Calculated properties

1. Y3Pt7Be2 (space group R-3m): DFT (PBE) formation energy -1.0 eV per atom
2. uranium trioxide (UO3) (space group No. 182): r2SCAN meta-GGA formation energy -3.2 eV per atom; vs lab value: UO3 (amorphous): formation enthalpy -1209 kJ/mol (298 K)